Crystal, Symmetry, System, Functional, Remark, Energy of substitution [eV]
LuCo3B2, P6/mmm, "Zr substituting for Lu, 1 in 6", DFT-PBEsol, -, -0.35
NbS, "P-3m1, No. 164", "Hf_{Nb} center, substituted fraction x = 1/18", SG4, -, -0.91
SnGe3Si, "Cm, No. 8", "N_{Ge} center (site 1 of 6), substituted fraction x = 1/18", DFT (LDA), doubtful: it includes the strain energy of another functional's geometry, 0.81
Ti2CuAl3, "P3m1, No. 156", "Au_{Cu} center, substituted fraction x = 1/4", PET-MAD-S 1.6 (machine-learned potential), -, -0.74
In7As6Sb, "P1, No. 1", "S_{As} center (site 5 of 6), substituted fraction x = 1/12", DFT-HSE06, doubtful, 0.22
H2MnPCO6, "C2/m, No. 12", "As_{P} center, substituted fraction x = 1/4", DFT-HSE06, -, 3.95
CrAu12In3, "P4/mmm, No. 123", "Cd_{In} center (site 1 of 2), substituted fraction x = 1/6", r2SCAN+rVV10, doubtful: it includes the strain energy of another functional's geometry, -0.13
Ga8Te3S5, "P1, No. 1", "P_{S} center (site 4 of 5), substituted fraction x = 1/10", r2SCAN+D3(BJ), -, 1.55
FrVN2, Fd-3m, "Nb substituting for V, 1 in 8", DFT-r2SCAN, -, -0.26
La2PdCu3Sn4, C222, "Bi substituting for Sn (site 2 of 3), 1 in 12", r2SCAN+SOC, doubtful: it includes the strain energy of another functional's geometry, 0.47
Li2SrAg2P2, "R-3m, No. 166", "Si_{P} center, substituted fraction x = 1/8", DFT-PBEsol, -, 1.25
B-Ta2O5, "C2/c, No. 15", "Bi_{Ta} center, substituted fraction x = 1/8", r2SCAN+rVV10, -, 8.22
In2GaP2As, "I-4m2, No. 119", "Mg_{Ga} center, substituted fraction x = 1/5", PET-OMAD-S (machine-learned potential), -, -0.03
Zn2SnSiN4, Pmn21, "Bi substituting for Si, 1 in 4", DFT-r2SCAN, -, 6.83
AuCuSn2, "P1, No. 1", "Ge_{Sn} center (site 3 of 6), substituted fraction x = 1/12", PET-MAD-S 1.6 (machine-learned potential), doubtful, 0.49
TaW2MoP4, "P3m1, No. 156", "Hf_{W} center (site 1 of 2), substituted fraction x = 1/8", r2SCAN+SOC, doubtful: it includes the strain energy of another functional's geometry, -1.95
A15 Mo3Sn, "Pm-3n, No. 223", "Sc_{Mo} center, substituted fraction x = 1/24", DFT-PBEsol, -, -0.81
CaZnGe, "P63/mmc, No. 194", "Al_{Zn} center, substituted fraction x = 1/8", DFT-r2SCAN, -, 0.44
NaYP2O7, "P21, No. 4", "Ge_{P} center (site 1 of 2), substituted fraction x = 1/8", DFT-r2SCAN, -, 5.42
Sc2Rh5ZnB2, "P4/mbm, No. 127", "Se_{B} center, substituted fraction x = 1/8", DFT-PBEsol, -, 1.73
CaMg2La, "Fm-3m, No. 225", "Ti_{Ca} center, substituted fraction x = 1/8", DFT-r2SCAN, -, 1.15
Ca9Sn3O2, P-3m1, "Cd substituting for Ca (14-fold site), 1 in 18", DFT (LDA), doubtful: it includes the strain energy of another functional's geometry, 2.05
Au2Zn3, "P-3m1, No. 164", "Ni_{Au} center, substituted fraction x = 1/18", DFT-PBEsol, -, 0.28
Zr3O, "R-3c, No. 167", "S_{O} center, substituted fraction x = 1/8", DFT-r2SCAN, -, 3.19
post-perovskite MgGeO3, "Cmcm, No. 63", "Pb_{Ge} center, substituted fraction x = 1/6", vdW-DF-C09, doubtful: it includes the strain energy of another functional's geometry, 3.66
Rb4CdP2, R-3m, "Si substituting for P, 1 in 8", MACE-MPA-0 (machine-learned potential), -, 1.67
CsRbOsO4, I-4, "K substituting for Rb, 1 in 4", r2SCAN+D3(BJ), -, 0.00
PtAgO2, "P2/m, No. 10", "Hg_{Ag} center (site 2 of 2), substituted fraction x = 1/6", AM05, doubtful: it includes the strain energy of another functional's geometry, 0.12
L12 Ni3Ge, "Pm-3m, No. 221", "Pb_{Ge} center, substituted fraction x = 1/8", PET-OMat-S (machine-learned potential), -, 2.06
Cs3MnO3, "P1, No. 1", "Sr_{Cs} center (5-fold site), substituted fraction x = 1/12", DFT-HSE06, -, -0.70
scheelite-type CaMoO4, I41/a, "W substituting for Mo, 1 in 8", DFT-r2SCAN, doubtful, -0.72
Ga5AlSb6, "Pmm2, No. 25", "Sn_{Ga} center (site 2 of 3), substituted fraction x = 1/10", DFT-PBEsol, doubtful, 0.70